Calculated properties

- Y2Ge3N4 (I-4m2): r²SCAN volume 14.0 Å³/atom
- Ga3ZrO6 (R-3): r²SCAN volume 12.2 Å³/atom
- Bi2WTe5 (C2): r2SCAN+rVV10 volume 32.5 Å³/atom
- TaRh3Si (Cmmm): r²SCAN volume 14.1 Å³/atom